Calculated properties

According to GGA-PBEsol, an In$_2$CTe(11$\bar{2}$0) slab (R3m) (film 3.9 angstroms in thickness) has a VBM depth below vacuum of 5.05 eV.
At the r²SCAN level, the Pb$_{Bi}$ defect in Bi$_3$Ba$_4$ (I$\bar{4}$3d) (on 1 of 12 sublattice sites) shows a lattice parameter a of 10.68 angstrom, an average of the 8 shortest interatomic distances from the doping site of 3.812 angstrom and a volumetric strain based on volume per atom of 0.160 %.